Task: estimate the DD-PBE0 on HSE06 geometries result for the V_{Si}–Sb_{Si} complex in diamond cubic silicon (space group Fd-3m) (charge 0, spin 1/2, about Cs symmetry, nucleus: Sb with 3 Si at 2.57 to 2.59 Å, part of the defect, 3.58 Å from the atom with the most spin) (remark: the ground state is unsure; the isotropic part lacks core polarization).
Answer: isotropic part of the ¹²¹Sb hyperfine tensor 388 MHz and ¹²¹Sb dipolar hyperfine coupling T (A∥ = a_iso + 2T) -8.03 MHz